Computed values

NiAl (space group Pm-3m), free-standing 0.61 nm thick (110) film, 3 atomic layers, with 8.6 Cl atoms/nm² adsorbed in an ordered layer on the top face | PBEsol on rescaled r²SCAN geometries | DOS(EF) normalised by the number of atoms in the conductor: 0.426 states/(eV atom)
ZrO2:Ti (6.25 cat%) in the monoclinic P21/c phase, epitaxially strained to the (001) plane of the polar phase at -1% biaxial strain, in its own lowest-energy orientation, single Zr30Ti2O64 SQS | LDA (remark: not checked against measurements) | energy difference from the polar Pca2_1 film, E − E_film(Pca2_1): -35.5 meV per formula unit
anatase (TiO2), Si interstitial (Si_i) | r2SCAN | Bader charge of the Si atom in charge state +4: 3.33 e
gaseous SO(OH)2, name: sulfurous acid | binary-encounter-Bethe (BEB) theory on Hartree-Fock orbitals with an ωB97M-V threshold (remark: not checked against measurements) | electron energy E_max at peak ionization cross section: 96 eV
bare Ru(0001), reaction Hf(MeCp)2Me(OMe) → C14H19HfO* + H* (by C-H scission; Hf(MeCp)2Me(OMe) = methoxo(methyl)bis(methylcyclopentadienyl)hafnium) at a full inhibitor layer of acetylacetone (enol) (bound by Hacac → C5H7O2* + ½ H2; 2.5 per nm²), less one molecule per cell,, 1.57 nm² cell, gas at 10 Pa | transition-state theory on rev-vdW-DF2//r²SCAN+rVV10 (remark: not checked against measurements; with estimated vibrations) | activation energy for reaction out of the adsorbed state from the Arrhenius equation at 250 °C: 0.86 eV | log k (base 10, k in s⁻¹) for the surface reaction from the adsorbed state at 250 °C: 2.2 | log10 of the back-reaction rate constant in s⁻¹ at 250 °C: 7.6 | log10 of the fraction of impinging molecules that react at 250 °C: -8.3
wurtzite ZnO, Cd dopant on a Zn site (Cd_Zn), charge 0, atom: O with 3 Zn at 1.95 to 1.96 Å and 1 Cd at 2.16 Å, 2.2 Å from the defect | r2SCAN | QTAIM atomic charge of O in the ground state: -1.25 e | Δq_Bader(O) relative to the pristine bulk: 0.02 e
amorphous InGaZnO_x (In/Ga/Zn molar ratio 1/1/2), O atom (bonded to 2 In and 1 Zn; 3.27 Å from the defect) at an O vacancy (charge 0; the missing O was bonded to 1 In, 1 Ga and 2 Zn; nearest metals Zn at 1.6 Å, Zn at 1.7 Å, In at 2.1 Å, Ga at 2.9 Å and Ga at 3.7 Å) | HSE06 on r²SCAN geometries (remark: such values missed their lab check; a learned potential made the glass; includes a lasting rearrangement of the glass) | electric quadrupole coupling constant C_Q of the O-17 nucleus: 6.99 MHz
Si(OH)3-CH3 in an aqueous medium, reactant, before attack at the bond written as a dash | ωB97M-V/SMD//B3LYP-D4 | WBI(Si–C_leaving): 0.79 | intrinsic atomic orbital partial charge on the central silicon atom: 1.86 e | net atomic charge of the leaving C from IAO population analysis: -0.95 e | HOMO energy: -11.130 eV | energy of the lowest unoccupied molecular orbital (which may be diffuse): 0.699 eV